r²SCAN+U+rVV10 predicts that triclinic CoClF₂ in P1̄ has a computed E_gap of 2.0 eV. r²SCAN predicts that trigonal Zr₂CuAuGa₂ in P3m1 has an average Zr Bader charge of 1.59 e, an average Cu Bader charge of -0.67 e, an average Au Bader charge of -1.62 e and an average Ga Bader charge of -0.44 e. r²SCAN gives Y2Co15Cu2 in R-3m an yttrium 4d occupation number per atom of 2.3, an occupied Y 4d band center relative to the Fermi level of -2.80 eV, a cobalt 3d occupation number per atom of 7.8, an occupied Co 3d band center relative to the Fermi level of -2.88 eV, a copper 3d occupation number per atom of 9.7 and an occupied Cu 3d band center relative to the Fermi level of -3.34 eV. r²SCAN predicts that orthorhombic La₂Au₃Si in Fmmm has a shortest Au–Si distance of 2.48 Å and a shortest La–Au distance of 3.24 Å. r²SCAN gives monoclinic Zr₂Fe₁₂As₇ in Pm an average Zr Bader charge of 1.59 e, an average Fe Bader charge of 0.38 e and an average As Bader charge of -1.11 e. r²SCAN+rVV10 gives monoclinic PtGa₂Cl₈ in C2/m a shortest Ga–Cl distance of 2.11 Å and a shortest Pt–Cl distance of 2.31 Å. r²SCAN gives hexagonal IrB₃ in P6₃/mmc a computed E_gap of 0.0 eV. r²SCAN gives Sr3MgGa3 in Cmcm an atomic volume of 30 Å3/atom. r²SCAN predicts that monoclinic Na₃Ag₂IrO₆ in C2/m has a magnetic moment of 0.0 μ_B/atom. r²SCAN+rVV10 predicts that C7H6AgClO3 in C2/c has a ΔH_f of -0.4 eV per atom. r²SCAN+rVV10 gives orthorhombic Na₂CaCdSb₂ in Pmc2₁ a hole eff. mass (a direction) of 0.17 m₀, an effective mass of holes in the c direction of 0.88 m₀ and a b-axis hole effective mass of 8.4 m₀. r²SCAN shifted to the HSE06 gap gives hexagonal CsRbGd₂O₄ in P6̄m2 a refractive index in the long-wavelength limit of 1.91, an ε_inf of 3.64, a refractive index at 589 nm of 1.94, a long-wavelength birefringence of 0.062, a 589 nm birefringence of 0.066 and a V_d of 36.